Formula  Symmetry  Case  Theory  Remark  Result
unsupported (100) nanosheet comprising 6 cationic layers of orthorhombic Pca21-Hf<sub>0.5</sub>Zr<sub>0.5</sub>O<sub>2</sub>  -  polar c axis, alternate Hf and Zr layers, 1 × 2 in-plane cell, bare surfaces, 1 Zn-for-Hf substitution and 1 O vacancy per 51 Å² cell, dopants in the outermost cation plane at the face that had the lower vacuum level before doping  PBEsol on r²SCAN+rVV10 geometries  not checked against measurements  solution energy (taking up wurtzite ZnO and giving off monoclinic HfO2) -0.148 eV per Zn; change on doping in the vacuum-level step (face with the higher vacuum level before doping minus face with the lower vacuum level before doping) 0.01 eV
gas-phase dissociative electron attachment e⁻ + InMe2Ph → InMePh⁻ + CH3  -  -  CCSD(T)//ωB97X-D3(BJ)  not checked against measurements  thermochemical threshold energy at 0 K 1.13 eV
SiO<sub>2</sub>(101) (α-cristobalite, 4.9 single silanols/nm²)  -  band of the antisymmetric B-Cl stretch of Cl bonded to B (mixed with the skeletal bend at B bonded to two Cl and O; one mode per cell) at the reacting site after the step O-SiMe3* + BCl3 → O-BCl2* + SiMe3Cl (earlier: SiMe3(NMe2) binds at O-H and loses NMe2 as HNMe2), cell covering 1.6 square nanometres  r²SCAN+rVV10  not checked against measurements; the product may have lower forms  infrared intensity (per cell, field normal to the surface) 38 km/mol
Co  Fm-3m, no. 225  Ar interstitial (Ar<sub>i</sub>), ferromagnetic state, most favorable site, Ar–Co coordination number 4  RPBE  -  Bader charge of Ar -0.25 e; Bader volume of Ar 12.2 Å³; magnetic moment of Ar 0.06 μB; change in total magnetic moment from the perfect crystal -1.2 μB
C  Fd-3m  Be on C's site next to Ge on C's site, charge 0, atom: C with 3 C at 1.51 to 1.53 Å and 1 Ge at 1.84 Å, 1.8 Å from the defect  HSE06 ΔSCF on r²SCAN geometries  such values missed their lab check; one k-point can split like atoms by about 0.3 eV  core-level C 1s binding-energy shift (relative to the perfect crystal) -1.28 eV
AlH<sub>3</sub>(N(CH<sub>3</sub>)<sub>3</sub>) on the Mo(110) surface at an F precoverage of 10.7 per nm²  -  1.12 nm² of surface per periodic cell  rev-vdW-DF2  this method missed its lab check on clean surfaces; the layer rearranges into a higher form than its reference, and a lower one may exist; an adsorbed state may be short-lived; it may split as it lands; the layer has a lower arrangement that the search missed  change in adsorption energy from the clean surface (positive if weaker) 0.17 eV
amorphous HfO<sub>2</sub> with 6.7 OH groups/nm²  -  surface O atom (bonded to 3 Hf; 3.7 Å below the adsorbate-free surface's top heavy atom) beside intact adsorbed HCHO, surface coverage 0.84 nm⁻²  r²SCAN on r²SCAN+rVV10 geometries  one small patch, and a learned potential made the glass; at best metastable, as a reacted form is lower; a bond of the surface opens  Bader charge of O (ground state) -1.30 e; Bader charge of O (with the core hole, counting its charge) -0.79 e
gaseous WH(N(CH3)2)Cp2  -  -  ωB97X-D3(BJ)  -  dipole moment 1.98 D